Simulation summary

| compound | case | functional | remark | bonded F–W distance [angstrom] | length of the shortest hydrogen bond accepted from N (H to acceptor) [angstrom] | height above the topmost non-hydrogen atom of the adsorbate-free surface [angstrom] |
|---|---|---|---|---|---|---|
| NH2/H-terminated AlN(10-10) (one NH2 on each top-layer Al, one H on each top-layer N) | F atom (in F5W; bonded to W; accepting 2 H bonds from N; one of 4 alike) of reacted WF6 (split into F5H2NW (with NH2 from the slab, on N) and F (on Al)), coverage 1.08 per nm² | r²SCAN+rVV10 | other products may be lower | 1.97 | 1.97 | 0.7 |